Calculated properties

According to HSE06 with r2SCAN's spin-orbit shift, an InSe/GaSe van der Waals heterostructure has a calculated E_g(bottom layer) of 2.983 eV and a calculated E_g(top layer) of 2.388 eV. At the DFT (r2SCAN) level, HfAl3 on top of GaN (0001) shows a specific interface energy γ_i of -0.66 J/m^2. According to r2SCAN+rVV10 with HSE06 band edges, Fe(110) on NaCl(001) (rock salt structure) has an n-type barrier height of 2.40 eV. According to r2SCAN with HSE06 band edges, Zr2Ag on top of SiGe (001) (remark: this method failed its lab check) has an n-type barrier height of 0.74 eV and a p-type barrier height of 0.30 eV. According to hybrid DFT (HSE06), selenium replacing silicon at the interface between NiSi(212) and Si(001) (1.69×10¹⁴ per cm²) (remark: the contact is strongly strained; an idealized interface; the same calculation in r2SCAN failed its lab check) has an E(impurity at interface) − E(impurity in bulk Si) of -1.59 eV, an interfacial segregation energy relative to bulk NiSi of -1.32 eV and a partitioning energy (bulk NiSi minus bulk Si) of -0.27 eV. According to DFT (r2SCAN), amorphous Hf0.9Si0.1O1.45N0.36 on SiGe (remark: a learned potential made the glass; this method failed its lab check) has a density of the insulating layer of 8.621 g/cm³ and an ε_∞ of the gate dielectric of 4.450. At the DFT (r2SCAN) level, substitutional Be on the Si site at the GaP/Si(001) interface (1.69×10¹⁴ per cm²) shows a relative energy when substituting for Si in the bulk-like region of Si (main interface site = 0) of 1.06 eV, a relative energy (Si site in the 7th atomic layer of Si vs. main interface site) of 1.06 eV, an energy change on moving the impurity from the main interface site to a substitutional site in the third atomic layer of Si of 1.05 eV, an E(Si site, 2nd atomic layer of Si) − E(main interface site) of 0.73 eV and an energy of the substitutional solute in the first atomic layer on the Si side, relative to the primary interface site of 0.00 eV. At the dielectric-dependent PBE0 level, 4H-SiC covered by amorphous Ho0.6Ge0.4O1.7 (remark: a learned potential made the glass; 4f levels left out) shows a calculated electronic band gap of the insulating layer of 5.654 eV. According to DFT (r2SCAN), crystalline Ti on an amorphous HfO2 substrate, with 7 O/nm² at the interface (remark: a learned potential made the glass; this method failed its lab check) has a WF_eff of 3.757 eV. At the r2SCAN+rVV10 level, ZnGeP2 (110) (I-42d) on a Ga2AsP (100) (P-4m2) [zincblende (110)] substrate (remark: not checked against measurements) shows a hole barrier from the film into the substrate of -0.13 eV and an electron barrier from the substrate into the film of -0.12 eV. At the r2SCAN+rVV10 with HSE06 band edges level, Si (111) (Fd-3m) on a Ta3N5 (001) (Cmcm) substrate shows a hole barrier from the film into the substrate of 1.14 eV and an electron barrier from the substrate into the film of 0.02 eV. According to HSE06 + SOC, GaN/In0.0625Al0.3125Ga0.625N, strained to GaN (0001) has an electron barrier from the first layer into the second layer of 0.172 eV, a calculated E_g(first layer) of 3.223 eV and a calculated E_g(second layer) of 3.471 eV.